First-principles data

When ordered W0.5Mo0.5O3 (P2_1, #4) (+3% uniaxial strain along [100]) is calculated with GGA-PBEsol, the theoretical E_gap is 1.16 eV.